First-principles data

Crystal	System	Method	Remark	Share of the named motion in the band [%]
α-cristobalite SiO₂(101) with a single-silanol density of 4.9 nm⁻²	band of the skeletal bend at N bonded to two C, Hf and Zn (mixed with the skeletal bend at Hf bonded to three N and O; Zn-N stretch of N bonded to two C, Hf and Zn; one mode per cell) at the reacting site after the step Zn-O-H* + Hf(NMe2)4 → Zn-O-Hf(NMe2)3* + HNMe2 (earlier: ZnMe2 binds at O-H and loses Me as CH4, then H2O replaces the grafted group's Me with OH, releasing CH4), 1.6 nm² cell	r2SCAN+rVV10	the product may have lower forms	21
β-Si3N4(0001) with 6.0 NH2 and 6.0 NH per nm²	band of the bend of CH bonded to two C (mixed with the C-C stretch of CH bonded to two C; the 4th highest in wavenumber of 9 such; one mode per cell) at the reacting site after the step N-H* + SiPh(OMe)3 → N-SiPh(OMe)2* + MeOH, 1.5 nm² cell	r2SCAN+rVV10	the product may have lower forms	51
clean Ir(111)	band of the skeletal bend at CH bonded to two C and Ir (mixed with the bend of IrH bonded to 9 Ir; the 3rd highest in wavenumber of 3 such; 2 modes per cell) at the reacting site before the step C5H5* + H* → CpH (earlier: CpH dissociates at a bond to H), 1.0 nm² cell	r2SCAN+rVV10	-	40
clean Mo(110)	band of the antisymmetric stretch of H bonded to Mo and Si (mixed with the symmetric stretch of H bonded to Mo and Si; 4 modes per cell) at the reacting site after the step Si2H6 → SiH3* + SiH3*, 1.1 nm² cell	r2SCAN+rVV10	the product may have lower forms	58